Computed values

Calculations on the reaction CH3OH* → CH3O* + H* on Ru(0001) precovered with 1.3 (EtCp) per nm² (1.59 nm² cell) with harmonic transition-state theory on optB88-vdW//rev-vdW-DF2 (remark: the same calculation in rev-vdW-DF2 missed its lab check on clean surfaces' barriers) yield a log₁₀ of the forward rate constant k_f (s⁻¹) at 200 °C of 8.4, a log₁₀ of the forward rate constant k_f (s⁻¹) at 300 °C of 9.1, a log₁₀ of the forward rate constant k_f (s⁻¹) at 400 °C of 9.6 and a log10 of the reverse rate constant in s⁻¹ at 300 °C, per site at unit coverages of 3.7.
With harmonic transition-state theory on RPBE//rev-vdW-DF2, we obtain for *SiHBr₂ → *SiBr₂ + *H over Mo(111) (remark: the path may rise further; only an estimate, as no saddle converged; further bonds break past the saddle) a log₁₀ of the forward rate constant k_f (s⁻¹) at 200 °C of 10.9, a log₁₀ of the forward rate constant k_f (s⁻¹) at 300 °C of 11.3, a log₁₀ of the forward rate constant k_f (s⁻¹) at 400 °C of 11.7 and a log10 of the reverse rate constant in s⁻¹ at 300 °C, per site at unit coverages of 7.7.